First-principles data

Within HSE, Na2PdO2 (No. 36) is found to have a computed energy band gap of 3.4 eV. Within r²SCAN, In6Al2O (Fm-3m) is found to have a formation energy from the elements of 0.0 eV atom⁻¹. Mg2Zn5Se7 (R3m) was studied in PET-OMat-S (machine-learned potential), where its lowest zone-centre optic mode frequency (negative when imaginary) equals 25.82 cm-1, its directionally averaged lattice thermal conductivity κL at 300 K equals 9.296 W/m·K, its κ_lat ⊥ c at 300 K equals 10.17 W/m·K, its lattice thermal conductivity in the c direction at 300 K equals 7.544 W/m·K and its isotopically pure lattice thermal conductivity κ_pure at 300 K, averaged over x, y and z equals 9.729 W/m·K. HfPtNiCu (No. 47) was studied in r²SCAN, where its formation energy from the elements equals -0.5 eV atom⁻¹. InGa2PSb2 (No. 8) was studied in r²SCAN+SOC, where its density of states within about 0.4 eV of the Fermi energy equals 0.072 states/eV per atom. Within optB88-vdW, monoclinic germanium monoarsenide is found to have a formation energy from the elements of -0.1 eV atom⁻¹. CaF2-type nickel disilicide (+6.75% shear strain between [110] and [001]) was studied in r²SCAN, where its mean NN distance equals 2.294 Å, its d_min(Ni–first shell) equals 2.294 Å and its largest Ni–ligand distance in the first coordination shell equals 2.368 Å. Within GW (G0W0 from HSE06), ZrAs2O6F2 (No. 164) is found to have a computed smallest direct gap of 7.466 eV.